DFT results

crystal & system & functional & remark & result \\
\hline
adlayer of Cp on Al/Ni-terminated NiAl(110) & 1.64 nm² cell & rev-vdW-DF2 & not checked against measurements; a forced packing, past saturation & average formation energy per adsorbed species at 6.1 per square nanometre, relative to CH$_4$ and H$_2$ in the gas phase 6.71 eV \\
initially clean wurtzite ZnO (10-10) with 6.0 O per nm² replaced by Cl at 2 Cl per O & 1.34 nm² cell & HSE06//r²SCAN+rVV10 & - & VBM of the upper half of the slab vs. vacuum -8.23 eV; E$_{LUMO}$ − E$_{vac}$ for the upper half of the slab -4.30 eV \\